L10 CoPd by DFT-PBEsol → (ρλ)_avg over directions 6.243 10⁻¹⁶ Ω m², (ρλ)_ab 6.275 10⁻¹⁶ Ω m², c-axis resistivity–mean free path product 6.181 10⁻¹⁶ Ω m², mixing enthalpy (reference states: Pd and Co, both in space group Fm-3m) 74.90 meV per atom
L10 FeNi (#123) by DFT-PBEsol → (ρλ)_avg over directions 6.932 10⁻¹⁶ Ω m², (ρλ)_ab 6.474 10⁻¹⁶ Ω m², c-axis resistivity–mean free path product 8.075 10⁻¹⁶ Ω m²
RuPd (P4/mmm) by DFT-PBE → (ρλ)_avg over directions 4.118 10⁻¹⁶ Ω m², (ρλ)_ab 4.582 10⁻¹⁶ Ω m², c-axis resistivity–mean free path product 3.425 10⁻¹⁶ Ω m², mixing enthalpy (reference states: Pd and Ru, both in space group Fm-3m) 221.9 meV per atom, Poisson's ratio (Voigt–Reuss–Hill average) 0.296, longitudinal sound velocity vl (polycrystalline) 5.684 km s⁻¹
trigonal Al3Fe2Ni (#164) by DFT-PBEsol → (ρλ)_avg over directions 12.74 10⁻¹⁶ Ω m², (ρλ)_ab 12.19 10⁻¹⁶ Ω m², c-axis resistivity–mean free path product 14.02 10⁻¹⁶ Ω m², E_mix (ref. FeAl and NiAl, both Pm-3m) -22.53 meV per atom, Poisson's ratio (Voigt–Reuss–Hill average) 0.228, longitudinal sound velocity vl (polycrystalline) 7.650 km s⁻¹
tetragonal MnS (manganese sulfide) (#139) by DFT-PBEsol → (ρλ)_avg over directions 7.904 10⁻¹⁶ Ω m², (ρλ)_ab 7.878 10⁻¹⁶ Ω m², c-axis resistivity–mean free path product 7.955 10⁻¹⁶ Ω m²
tetragonal CuFe (#123) by DFT-PBEsol (remark: doubtful) → (ρλ)_avg over directions 5.801 10⁻¹⁶ Ω m², (ρλ)_ab 5.231 10⁻¹⁶ Ω m²
Co2IrAl3 (P-3m1) by DFT-PBEsol → (ρλ)_avg over directions 15.95 10⁻¹⁶ Ω m², (ρλ)_ab 15.82 10⁻¹⁶ Ω m², c-axis resistivity–mean free path product 16.22 10⁻¹⁶ Ω m², E_mix (ref. CoAl and IrAl, both Pm-3m) 6.382 meV per atom, Poisson's ratio (Voigt–Reuss–Hill average) 0.274, longitudinal sound velocity vl (polycrystalline) 6.325 km s⁻¹